Calculated properties

Mn₂PdAu₉ [P4/mmm, no. 123] / r²SCAN / net spin moment 0.00 μB per atom
Mg9InGa2 [P4/mmm] / r²SCAN / reflectance at 450 nm 81 % / reflectance at 550 nm 80 % / reflectance at 633 nm 83 % / reflectance at 650 nm 83 %
Zn2ZrF8 [C2/m] / r²SCAN / B/G 2.82 / longitudinal speed of sound 4.89 km s⁻¹ / sound velocity vT (shear mode) 2.40 km s⁻¹ / average elastic wave velocity vm 2.69 km s⁻¹ / ΘD 344 K / κph,min 0.99 W/m-K
Y2NiPt [Pmn21] / r²SCAN / ratio of absorption cross-section to particle volume for a small sphere suspended in water at wavelengths of 400 to 700 nm 19 μm²/μm³ / ratio of absorption cross-section to particle volume for a small sphere suspended in water at wavelengths of 700 to 1350 nm 5.3 μm²/μm³
Ag₁₂In₃Sn [P4/mmm, no. 123] / r²SCAN / ε2 at 3 eV excluding the intraband (Drude) term 6.6 / ε2 at 5 eV excluding the intraband (Drude) term 3.9
PaHBr₆ [P1̄, no. 2] / r²SCAN+rVV10 / hull distance 13 meV per atom / cohesive energy (E_coh) 3.49 eV per atom / mass per unit volume 4.70 g/cm^3 / formation enthalpy with spin-orbit coupling -1.234 eV per atom
Pd₄GeSi₃ [Pm, no. 6] / r²SCAN / average volume of palladium atoms by Bader partitioning 16.9 Å³ / average volume of germanium atoms by Bader partitioning 14.7 Å³ / average volume of silicon atoms by Bader partitioning 12.9 Å³
Zr₂AuIn [P4/mmm, no. 123] / r²SCAN / ε1 at 633 nm -0.76 / absorptive part ε2 of the complex permittivity for 633 nm light 13